First-principles data

Compound  Space group  System  Functional  Remark  Result  observed
Ca2PtAs2  -  (001)-oriented film, about 10 Å thick (on the ordered crystal's own axes)  r2SCAN  -  electronic density of states near the Fermi level (within about 0.2 eV) 0.509 states/eV per atom  -
In5Ga2P2As5  Cm  S substituting for P (next to 1 Ga and 3 In), 1 in 6  r2SCAN  -  unit-cell parameter a 7.287 Å; lattice constant b 4.201 Å; cell parameter along the c axis 24.12 Å; mean dopant-site bond length (CN = 4) 2.606 Å; atomic volume change ΔΩ/Ω_0 0.657 %  -
W3Mo3RuIr  R3  neutral W vacancy, 32-atom cell  r2SCAN  -  electronic density of states near the Fermi level (within about 0.4 eV) 0.908 states/eV per atom  -
RhCuAg7  Imm2  -  r2SCAN  -  mean Ag–neighbor distance (12 nearest neighbors) 2.847 Å  -
LaIr2Al2  -  (100) film, about 8 Å thick (on the ordered crystal's own axes), with In for the outermost Al  LDA  -  electronic density of states near the Fermi level (within about 0.2 eV) 0.478 states/eV per atom  -
monoclinic Fe3CoPt2Ni6  #6  -  r²SCAN+rVV10  doubtful: it includes the strain energy of another functional's geometry  heat of formation -0.14 eV/atom  -
hexagonal TaNiCu  #187  (11-20) surface plane, 8.3 Å film  PET-OMat-S (machine-learned potential)  -  γ_surf 2.23 J m-2  -
Mg2HgZn2Se5  I-4m2  (100) surface, 8.3 Å film  r2SCAN  -  electron affinity (EA) 4.01 eV  -
beta1-Cu3Al  Fm-3m  Ru substituting for Al, 1 in 8  AM05  doubtful: it includes the strain energy of another functional's geometry  substitution energy 2.05 eV  -
tetragonal IrRhCo2  #119  (100) surface plane, 3.6 Å film  HSEsol  -  electronic density of states near the Fermi level (within about 0.2 eV) 0.446 states/eV per atom; electron spin polarization in an energy window around E_F -50.22 %; largest local spin magnetic moment μ_spin 2.277 μB  -
cubic Sr6In2NF  #225  Ga at the In position (Ga(In)), 1 in 8  rev-vdW-DF2  doubtful: it includes the strain energy of another functional's geometry  substitution energy 0.33 eV  -
tetragonal PdAuAgIn  #119  -  WC  -  electronic density of states near the Fermi level (within about 0.4 eV) 0.350 states/eV per atom  -
trigonal GeSb4Te7  -  P at the Sb position (P(Sb)) (site 2 of 2), 1 in 12  HSE06  -  calculated max. energy gap near E_F 0.478 eV; calculated highest occupied to lowest unoccupied eigenvalue gap 0.478 eV  GeSb4Te7 (amorphous): optical gap 0.5 eV (film, optical transmission)
triclinic ordered In0.75Al0.25P0.625As0.375  #1  Sn at the P position (Sn(P)) (site 3 of 5), 1 in 10  r²SCAN+D3(BJ)-ATM  doubtful  total magnetization of the cell 0.297 μB; largest local spin magnetic moment μ_spin 0.048 μB  -
tetragonal Zr2HfSiO8  #82  -  r2SCAN  -  heat of formation -3.62 eV/atom  -
orthorhombic BaPd2Al5  #71  neutral H interstitial (H(i)), 32-atom cell, from the pure elements  HSE06  doubtful: it includes the strain energy of another functional's geometry  defect formation energy -0.32 eV  -
RuIrCu  -  (101)-oriented film, about 10 Å thick  HISS  -  work function φ 4.64 eV  -
monoclinic Hf2TiNbSi8  #6  Ta at the Hf position (Ta(Hf)) (site 1 of 2), 1 in 4  HSE06  -  electronic density of states near the Fermi level (within about 0.4 eV) 0.301 states/eV per atom  -
orthorhombic AgF3  #62  -  PET-MAD-S 1.6 (machine-learned potential)  -  average volume per atom 15.5 Å³ per atom  -
FeCoPd2Ni5  Cm  -  rMS-RPBEl  -  electronic density of states near the Fermi level (within about 0.4 eV) 0.862 states/eV per atom; electron spin polarization in an energy window around E_F -63.48 %; largest local spin magnetic moment μ_spin 3.099 μB  -
monoclinic Mg5Sn2  #15  neutral antisite Mg on the Sn sublattice (Mg(Sn)), 28-atom cell  LDA  -  electronic density of states near the Fermi level (within about 0.4 eV) 0.337 states/eV per atom  -
rhombohedral NiTeS2  #166  -  HSE06  -  electronic density of states near the Fermi level (within about 0.4 eV) 0.596 states/eV per atom  -
trigonal CaIrSn  #157  Ga at the Sn position (Ga(Sn)), 1 in 9  HSE06  -  electronic density of states near the Fermi level (within about 0.4 eV) 0.350 states/eV per atom  -
tetragonal IrRh4Al5  #123  (101) surface plane, 11.7 Å film  r²SCAN+D3(BJ)+SOC  -  work function φ 3.85 eV  -